Computed values

SevenNet-l3i5 (machine-learned potential) gives AlCaCuLi [F$\bar{4}$3m, cubic] an enthalpy of formation of -0.08 eV per atom. DFT (PBE) predicts that CGePbSn [P$\bar{4}$m2, tetragonal] has an enthalpy of formation of 0.78 eV per atom. PET-MAD-S 1.6 (machine-learned potential) predicts that GeN$_4$Sn$_2$ [Pm, monoclinic] has an enthalpy of formation of 0.12 eV per atom. DFT (PBEsol) predicts that GaIn$_2$Sb$_3$ [I$\bar{4}$m2, tetragonal] has an enthalpy of formation of -0.08 eV per atom. SevenNet-0 (machine-learned potential) predicts that Ni$_2$Ru$_3$ [P4/mmm, tetragonal] has an enthalpy of formation of 0.13 eV per atom. SevenNet-l3i5 (machine-learned potential) predicts that GeO$_7$Sc$_2$Si [Cm, monoclinic] has an enthalpy of formation of -2.85 eV per atom. SevenNet-0+D3(BJ) (machine-learned potential) gives CaI$_2$O$_2$Zr [P4mm, tetragonal] an enthalpy of formation of -2.61 eV per atom. DFT (PBE) gives PbZn$_2$ [Fd$\bar{3}$m, cubic] an enthalpy of formation of 0.11 eV per atom. revPBE gives Au$_2$ClI [Amm2, orthorhombic] (remark: doubtful: it includes the strain energy of another functional's geometry) an enthalpy of formation of 0.20 eV per atom. PET-MAD-S 1.6+D3(BJ) (machine-learned potential) predicts that HfPtS$_4$ [P2/m, monoclinic] has an enthalpy of formation of -1.12 eV per atom. r2SCAN meta-GGA predicts that Cu$_2$STe [Cm, monoclinic] (remark: doubtful: it includes the strain energy of another functional's geometry) has an enthalpy of formation of -0.16 eV per atom. PET-OMat-S (machine-learned potential) predicts that cubic chromium mononitride (remark: not the ground state) has an enthalpy of formation of -0.44 eV per atom. Experimentally, it has a formation enthalpy of -124 kJ/mol (cubic). MACE-MPA-0 (machine-learned potential) gives CaIrO$_2$S [P4/mmm, tetragonal] an enthalpy of formation of -1.13 eV per atom. MACE-MPA-0 (machine-learned potential) gives BiCaReSb [I4/mmm, tetragonal] an enthalpy of formation of 0.03 eV per atom. vdW-DF-cx gives K2TaNbO6 [Fm-3m] (remark: doubtful: it includes the strain energy of another functional's geometry) an enthalpy of formation of -2.72 eV per atom. DFT (PBE) predicts that MoS$_{12}$W$_3$ [P4/mmm, tetragonal] has an enthalpy of formation of -0.08 eV per atom. DFT (PBEsol) gives TaSi3C2Ge2 [P3m1] an enthalpy of formation of 0.13 eV per atom. MACE-MPA-0 (machine-learned potential) gives CCrHfN [R3m, rhombohedral] an enthalpy of formation of -0.76 eV per atom. r2SCAN meta-GGA predicts that LiI [P63mc] has an enthalpy of formation of -1.52 eV per atom. Experiment gives LiI (Fm-3m) a formation enthalpy of -270.41 kJ/mol, or -1.4013 eV/atom (298.15 K). optB88-vdW predicts that Br$_2$Cl$_2$Nb [Cm, monoclinic] (remark: doubtful: it includes the strain energy of another functional's geometry) has an enthalpy of formation of -1.41 eV per atom. DFT-LDA predicts that Br$_5$Cs$_3$Mg [I4/mcm, tetragonal] has an enthalpy of formation of -2.02 eV per atom. MACE-MPA-0 (machine-learned potential) gives CuRh [P3m1, trigonal] an enthalpy of formation of 0.05 eV per atom. DFT (PBEsol) gives MoRe [Cmm2] (remark: doubtful: it includes the strain energy of another functional's geometry) an enthalpy of formation of 0.14 eV per atom. SCAN gives Al2AsSb [P3m1] an enthalpy of formation of -0.37 eV per atom.